Calculated properties

monoclinic Ba₃(BO₃)₂ (C2/c, #15) by DFT-PBEsol → total magnetic moment per atom 0.00 Bohr magnetons per atom
Cs2MnSnCl6 (Fm-3m), transition: Néel by r2SCAN linear response → Weiss temperature from linear-response exchange parameters -20 K, magnon bandwidth from linear-response theory 2 meV